1. FePt5Rh4 (Pmmm, #47): r2SCAN + SOC orbital moments (spins along b, Fe) 0.075 μB, orbital moments (spins along c, Fe) 0.098 μB